First-principles data

## tetragonal cesium rubidium thallium bromide (Cs2RbTl2Br7) (No. 139)
r2SCAN+rVV10 results
small-sphere absorption in water over the 400–700 nm range: 7.3 μm²/μm³
small-sphere absorption in water over the 700–1350 nm range: 16 μm²/μm³

## Sc3Al4 (Immm)
DFT-r2SCAN results
C44: 69.9 GPa
C55: 48.8 GPa
C66: 88.7 GPa